Simulation summary

According to DFT-PBEsol, dipalladium silicide (space group Fm-3m) has a DOS near E_F (about ±0.2 eV) of 0.575 states/eV per atom and an avg. Fermi velocity v_F of 5.506 10⁵ m/s.
At the DFT-PBE level, HfGe2SiO8 (space group Immm) shows a calculated E_g of 2.01 eV.
At the HSE06@PBE level, Sn3GeO8 (space group Cmmm) shows a calculated direct band gap of 2.325 eV.
According to DFT-PBE, Na2LiClBr2 (space group P3m1) (-3% biaxial strain in the (0001) plane) has an a-axis length of 3.934 Å, a c of 10.24 Å, a ρ_calc of 3.002 g/cm^3, an average distance from each atom to its closest neighbor of 2.800 Å, a shortest bond length from Cl to its first coordination sphere of 2.690 Å and a longest Cl–neighbour distance in the first coordination sphere of 2.820 Å.